First-principles data

formula; symmetry; theory; result
Mg-Ni-In compound MgNiIn; P2_1/m; r²SCAN; "electric field gradient Vzz at Mg 2.36 ×10²¹ V/m²; asymmetry parameter η of the Mg EFG tensor 0.63; magnitude of CQ(Mg) 11.4 MHz; highest Mg NQR frequency 3.20 MHz; electric field gradient Vzz at Ni 1.87 ×10²¹ V/m²; asymmetry parameter η of the Ni EFG tensor 0.61"
SrNiPuO6; C2/c; r2SCAN+U; "electric field gradient Vzz at Sr -6.46 ×10²¹ V/m²; asymmetry parameter η of the Sr EFG tensor 0.47; magnitude of CQ(Sr) 47.6 MHz; highest Sr NQR frequency 7.80 MHz; electric field gradient Vzz at Ni -3.53 ×10²¹ V/m²; asymmetry parameter η of the Ni EFG tensor 0.20"
SrBi6V4O20; P-1; r²SCAN; "electric field gradient Vzz at Sr 4.19 ×10²¹ V/m²; asymmetry parameter η of the Sr EFG tensor 0.90; magnitude of CQ(Sr) 30.9 MHz; highest Sr NQR frequency 4.80 MHz"
RbPbIrCl6 (rubidium lead iridium chloride); P-31c; r2SCAN+rVV10; "electric field gradient Vzz at Cl 17.4 ×10²¹ V/m²; asymmetry parameter η of the Cl EFG tensor 0.46; magnitude of CQ(Cl) 34.4 MHz; highest Cl NQR frequency 17.8 MHz"
Zn-Ga-Sn compound ZnGa6Sn2; C2/m; r²SCAN; "electric field gradient Vzz at Zn 1.28 ×10²¹ V/m²; asymmetry parameter η of the Zn EFG tensor 0.55; magnitude of CQ(Zn) 3.77 MHz; highest Zn NQR frequency 1.07 MHz; electric field gradient Vzz at Sn -4.36 ×10²¹ V/m²; asymmetry parameter η of the Sn EFG tensor 0.10"
HoRu2SiC; Cmcm; r²SCAN; "electric field gradient Vzz at Ru -8.44 ×10²¹ V/m²; asymmetry parameter η of the Ru EFG tensor 0.49; magnitude of CQ(Ru) 93.8 MHz; highest Ru NQR frequency 27.0 MHz; electric field gradient Vzz at Si 1.91 ×10²¹ V/m²; asymmetry parameter η of the Si EFG tensor 0.35"
PdIrSbO6; P-31c; r²SCAN; "electric field gradient Vzz at Sb 6.58 ×10²¹ V/m²; asymmetry parameter η of the Sb EFG tensor 0.00; magnitude of CQ(Sb) 86.4 MHz; highest Sb NQR frequency 25.9 MHz; electric field gradient Vzz at O -11.3 ×10²¹ V/m²; asymmetry parameter η of the O EFG tensor 0.08"
Tl2RhBr6 (thallium rhodium bromide); Fm-3m; r2SCAN+rVV10; "electric field gradient Vzz at Tl 0.00 ×10²¹ V/m²; electric field gradient Vzz at Rh 0.00 ×10²¹ V/m²; electric field gradient Vzz at Br 37.5 ×10²¹ V/m²; asymmetry parameter η of the Br EFG tensor 0.00; magnitude of CQ(Br) 280 MHz; highest Br NQR frequency 140 MHz"
Hf-Ga-Al compound HfGa3Al2; Cmmm; r²SCAN; "electric field gradient Vzz at Hf 2.49 ×10²¹ V/m²; asymmetry parameter η of the Hf EFG tensor 0.22; magnitude of CQ(Hf) 203 MHz; highest Hf NQR frequency 43.2 MHz; electric field gradient Vzz at Al 1.06 ×10²¹ V/m²; asymmetry parameter η of the Al EFG tensor 0.67"
GdFe4B (gadolinium iron boride); P6/mmm; r²SCAN; "electric field gradient Vzz at B -0.64 ×10²¹ V/m²; asymmetry parameter η of the B EFG tensor 0.00; magnitude of CQ(B) 0.629 MHz; highest B NQR frequency 0.314 MHz"
SrZn2AlGe; Imm2; r²SCAN; "electric field gradient Vzz at Sr 2.21 ×10²¹ V/m²; asymmetry parameter η of the Sr EFG tensor 0.07; magnitude of CQ(Sr) 16.3 MHz; highest Sr NQR frequency 2.72 MHz; electric field gradient Vzz at Al -1.85 ×10²¹ V/m²; asymmetry parameter η of the Al EFG tensor 0.50"
Ca4SnSb (calcium tin antimonide); P4/mmm; r²SCAN; "electric field gradient Vzz at Ca -0.94 ×10²¹ V/m²; asymmetry parameter η of the Ca EFG tensor 0.72; magnitude of CQ(Ca) 0.923 MHz; highest Ca NQR frequency 0.187 MHz; electric field gradient Vzz at Sn 1.72 ×10²¹ V/m²; asymmetry parameter η of the Sn EFG tensor 0.00"
BaVTe3; Cmc21; r2SCAN+rVV10; "electric field gradient Vzz at Ba -2.98 ×10²¹ V/m²; asymmetry parameter η of the Ba EFG tensor 0.75; magnitude of CQ(Ba) 17.0 MHz; highest Ba NQR frequency 9.25 MHz; electric field gradient Vzz at V 1.29 ×10²¹ V/m²; asymmetry parameter η of the V EFG tensor 0.44"
La-Pt-Au-Al compound La2Pt3AuAl4; P-4m2; r²SCAN; "electric field gradient Vzz at La 7.13 ×10²¹ V/m²; asymmetry parameter η of the La EFG tensor 0.10; magnitude of CQ(La) 35.5 MHz; highest La NQR frequency 7.61 MHz"
Co3Ti(PO4)4; Pm; r2SCAN+U; "electric field gradient Vzz at Ti 5.83 ×10²¹ V/m²; asymmetry parameter η of the Ti EFG tensor 0.73; magnitude of CQ(Ti) 34.8 MHz; highest Ti NQR frequency 7.04 MHz"
boyleite (ZnSO4·4H2O); -; r2SCAN+rVV10; "electric field gradient Vzz at Zn -1.06 ×10²¹ V/m²; asymmetry parameter η of the Zn EFG tensor 0.89; magnitude of CQ(Zn) 3.12 MHz; highest Zn NQR frequency 0.841 MHz; electric field gradient Vzz at S -1.07 ×10²¹ V/m²; asymmetry parameter η of the S EFG tensor 0.71"
K2VBr4Cl2; C2/m; r2SCAN+U+rVV10; "electric field gradient Vzz at K 0.36 ×10²¹ V/m²; asymmetry parameter η of the K EFG tensor 0.81; magnitude of CQ(K) 0.531 MHz; highest K NQR frequency 0.293 MHz; electric field gradient Vzz at V 5.23 ×10²¹ V/m²; asymmetry parameter η of the V EFG tensor 0.00"
Ti-Ag-In compound Ti4AgIn5; P4/mmm; r²SCAN; "electric field gradient Vzz at Ag 1.48 ×10²¹ V/m²; asymmetry parameter η of the Ag EFG tensor 0.00"
C4H4Cl6Ga2N2; P2_1/c; r2SCAN+rVV10; "electric field gradient Vzz at Ga 6.27 ×10²¹ V/m²; asymmetry parameter η of the Ga EFG tensor 0.33; magnitude of CQ(Ga) 25.9 MHz; highest Ga NQR frequency 13.2 MHz; electric field gradient Vzz at N -5.78 ×10²¹ V/m²; asymmetry parameter η of the N EFG tensor 0.37"
Cu2PdF8; C2/m; r2SCAN+U+rVV10; "electric field gradient Vzz at Cu -20.4 ×10²¹ V/m²; asymmetry parameter η of the Cu EFG tensor 0.83; magnitude of CQ(Cu) 109 MHz; highest Cu NQR frequency 60.3 MHz"
La2NiRh3Sb4 (lanthanum nickel rhodium antimonide); P-4m2; r²SCAN; "electric field gradient Vzz at La 2.36 ×10²¹ V/m²; asymmetry parameter η of the La EFG tensor 0.80; magnitude of CQ(La) 11.8 MHz; highest La NQR frequency 2.35 MHz; electric field gradient Vzz at Ni -0.27 ×10²¹ V/m²; asymmetry parameter η of the Ni EFG tensor 0.00"
Y-Pd-Pt-Al compound YPdPtAl; P-3m1; r²SCAN; "electric field gradient Vzz at Y -5.34 ×10²¹ V/m²; asymmetry parameter η of the Y EFG tensor 0.00; electric field gradient Vzz at Pd -1.71 ×10²¹ V/m²; asymmetry parameter η of the Pd EFG tensor 0.00; magnitude of CQ(Pd) 27.2 MHz; highest Pd NQR frequency 8.17 MHz"
KVO2F2; P2_1/m; r²SCAN; "electric field gradient Vzz at K 1.62 ×10²¹ V/m²; asymmetry parameter η of the K EFG tensor 0.48; magnitude of CQ(K) 2.36 MHz; highest K NQR frequency 1.23 MHz; electric field gradient Vzz at V -3.75 ×10²¹ V/m²; asymmetry parameter η of the V EFG tensor 0.88"
Ba-Ag-In compound Ba3AgIn3; C2/m; r²SCAN; "electric field gradient Vzz at Ag 6.11 ×10²¹ V/m²; asymmetry parameter η of the Ag EFG tensor 0.61"
Mg3AuGa3Ge2; P-62m; r²SCAN; "electric field gradient Vzz at Mg -0.44 ×10²¹ V/m²; asymmetry parameter η of the Mg EFG tensor 0.00; magnitude of CQ(Mg) 2.12 MHz; highest Mg NQR frequency 0.637 MHz; electric field gradient Vzz at Ga -2.71 ×10²¹ V/m²; asymmetry parameter η of the Ga EFG tensor 0.52"
Cs2TlInI4 (cesium thallium indium iodide); P2/m; r2SCAN+rVV10; "electric field gradient Vzz at Tl 2.36 ×10²¹ V/m²; asymmetry parameter η of the Tl EFG tensor 0.02; electric field gradient Vzz at In 0.87 ×10²¹ V/m²; asymmetry parameter η of the In EFG tensor 0.03; magnitude of CQ(In) 16.3 MHz; highest In NQR frequency 2.71 MHz"
CsTlSeO4; I-4; r2SCAN+rVV10; "electric field gradient Vzz at Se 0.51 ×10²¹ V/m²; asymmetry parameter η of the Se EFG tensor 0.00; electric field gradient Vzz at O 16.9 ×10²¹ V/m²; asymmetry parameter η of the O EFG tensor 0.00; magnitude of CQ(O) 10.5 MHz; highest O NQR frequency 3.14 MHz"
Mg-Ag-Al compound Mg5AgAl; C2/c; r²SCAN; "electric field gradient Vzz at Ag -6.71 ×10²¹ V/m²; asymmetry parameter η of the Ag EFG tensor 0.24; electric field gradient Vzz at Al 1.50 ×10²¹ V/m²; asymmetry parameter η of the Al EFG tensor 0.22; magnitude of CQ(Al) 5.30 MHz; highest Al NQR frequency 1.58 MHz"
Ti6SiN4; Cmcm; r²SCAN; "electric field gradient Vzz at Si 1.45 ×10²¹ V/m²; asymmetry parameter η of the Si EFG tensor 0.60"
Rh2GeAs; Pmc2_1; r²SCAN; "electric field gradient Vzz at Ge -8.28 ×10²¹ V/m²; asymmetry parameter η of the Ge EFG tensor 0.96; magnitude of CQ(Ge) 39.3 MHz; highest Ge NQR frequency 6.02 MHz; electric field gradient Vzz at As -8.33 ×10²¹ V/m²; asymmetry parameter η of the As EFG tensor 0.90"
Ru-Pt-Al compound RuPt2Al4; R-3m; r²SCAN; "electric field gradient Vzz at Ru -1.40 ×10²¹ V/m²; asymmetry parameter η of the Ru EFG tensor 0.00; magnitude of CQ(Ru) 15.5 MHz; highest Ru NQR frequency 4.66 MHz"
Rb2KGaBr4 (rubidium potassium gallium bromide); P2/m; r2SCAN+rVV10; "electric field gradient Vzz at K 0.59 ×10²¹ V/m²; asymmetry parameter η of the K EFG tensor 0.38; magnitude of CQ(K) 0.864 MHz; highest K NQR frequency 0.442 MHz; electric field gradient Vzz at Ga 0.35 ×10²¹ V/m²; asymmetry parameter η of the Ga EFG tensor 0.32"